Simulation summary

Formula	Symmetry	System	Functional	a [angstrom]	c lattice constant [angstrom]	Average bond length at the dopant site (12 nearest neighbors) [angstrom]	Change in cell volume per atom [%]
Y2Pd5Ag	I4/mmm	Cu substituting for Ag, 1 in 4	r2SCAN meta-GGA	5.873	8.023	2.865	-0.840